Simulation summary

rev-vdW-DF2 predicts that AsBrCl4 in P-43m has a magnetization M of 0.00 μ_B/atom.